First-principles data

We ran DFT-r2SCAN on O in an interstitial position adjacent to a substitutional Ge impurity in silicon (Si) (q = 0) (remark: such values missed their lab check; one k-point can split like atoms by about 0.3 eV; the frozen core may make Si's shifts 10 to 20% too large) and found that its Si 2p binding energy shift relative to defect-free bulk in the initial-state approximation (single atom 3.6 Å from the defect centre) is 0.02 eV, its Si 2p core-electron binding energy shift ΔCEBE referenced to defect-free bulk (initial-state model, mean of 2 atoms at a distance of 3.7 Å from the defect centre) is -0.16 eV, its Si 2p binding energy shift relative to defect-free bulk in the initial-state approximation (single atom 4.6 Å from the defect centre) is -0.20 eV, its Si 2p binding energy shift relative to defect-free bulk in the initial-state approximation (single atom 4.7 Å from the defect centre) is 0.06 eV, its Si 2p binding energy shift relative to defect-free bulk in the initial-state approximation (single atom 5.0 Å from the defect centre) is 0.02 eV and its Si 2p binding energy shift relative to defect-free bulk in the initial-state approximation (single atom 5.2 Å from the defect centre) is 0.06 eV. We ran DFT-r2SCAN on a vacancy of C in 4H-SiC (P63mc) (4H polytype, charge +2, on the C site with 4 Si at 1.89 Å) (remark: such values missed their lab check; the frozen core may make Si's shifts 10 to 20% too large) and found that its Si 2p core-electron binding energy shift ΔCEBE referenced to defect-free bulk (initial-state model, mean of 3 atoms at a distance of 2.0 Å from the defect centre) is 1.38 eV and its Si 2p binding energy shift relative to defect-free bulk in the initial-state approximation (single atom 2.1 Å from the defect centre) is 1.48 eV. We ran DFT-r2SCAN on Cu in an interstitial position adjacent to a C substitutional on Si in quartz (silica) (P3_221) (q = +1) (remark: such values missed their lab check) and found that its Si 2p core-electron binding energy shift ΔCEBE referenced to defect-free bulk (initial-state model, mean of 2 atoms at a distance of 3.6 Å from the defect centre) is 1.08 eV, its Si 2p core-electron binding energy shift ΔCEBE referenced to defect-free bulk (initial-state model, mean of 2 atoms at a distance of 3.7 Å from the defect centre) is 0.94 eV and its Si 2p binding energy shift relative to defect-free bulk in the initial-state approximation (single atom 4.1 Å from the defect centre) is 1.26 eV.